Computed values

| formula | method | remark | E_TS − E_IS, with the adsorbed reactant as initial state [eV] |
|---|---|---|---|
| dissociation of adsorbed CH3CO into adsorbed CH3C and O on Pt(111) | optB88-vdW//rev-vdW-DF2 | the same calculation in rev-vdW-DF2 missed its lab check | 2.11 |
| reaction CH3CH(CH3)O(a) → CH3C(CH3)O(a) + H(a) on Al-terminated γ-TiAl(110) | r²SCAN+rVV10//rev-vdW-DF2 | the same calculation in rev-vdW-DF2 missed its lab check; the slab's lower magnetic state isn't used | 1.66 |